First-principles data

hydroxylated α-cristobalite SiO<sub>2</sub>(101) (single silanols, 4.9 OH/nm²), band of the O-H stretch of weakly hydrogen-bonded OH bonded to Si (the lower in wavenumber of 2 such; one mode per cell) at the reacting site before the step O-Hf(C5H5)2Cl* + H2O → O-Hf(C5H5)2(OH)* + HCl (earlier: HfCp2Cl2 binds at O-H and loses Cl as HCl), 1.6 nm² cell | r2SCAN+rVV10 (remark: not checked against measurements) | surface-normal component of the infrared intensity per cell 100 km/mol